DFT results

adsorbate-free Cu (111) facet, surface Cu atom (bonded to 9 Cu, and to P of the adsorbate; 0.1 Å above the adsorbate-free surface's top heavy atom) beside reacted PCl3 (split into P (on Cu) and 3 × Cl (on Cu)), adsorbed at a surface density of 1.14 × 10¹⁴ per cm² by r2SCAN ΔSCF on r2SCAN+rVV10 geometries (remark: its lab check passed, but had no case like this; other products may be lower) -> binding energy of the Cu 2p3/2 photoemission line (zero at the Fermi level, calibrated using one measured line) 932.69 eV, Cu 2p3/2 binding energy shift relative to the substrate peak -0.11 eV, initial-state contribution to the Cu 2p3/2 core-level shift relative to the substrate peak -0.07 eV, final-state component of the Cu 2p3/2 CLS (referenced to the substrate line) -0.04 eV